Simulation summary

Sr6GeO8 (Fm-3m, #225) / GGA-PBEsol / K0 96 GPa
AuAgCu2 (I4/mmm, #139) / EAM (force field) / K0 126 GPa
TiCuIn (P63/mmc, #194) / HSEsol / K0 124 GPa
In4Bi3Sb (P-43m, #215) / GGA-PBEsol / K0 37 GPa